Simulation summary

With r²SCAN+rVV10 with HSE06 band edges, we obtain for a monoclinic Ga$_2$Se$_3$(010)/cubic SiC$_2$N$_4$(110) junction a valence offset (film less substrate) of 0.71 eV and a conduction offset (film less substrate) of -2.80 eV.